HISS predicts that a (10$\bar{1}$0)-oriented In$_3$PAs$_2$ surface in P$\bar{3}$m1 (10.2 Å thick) has a workfunction of 4.69 eV.

r2SCAN meta-GGA predicts that a (100)-oriented Cr$_4$Ga surface in I4/m (9.5 Å thick) (remark: doubtful) has a workfunction of 4.01 eV.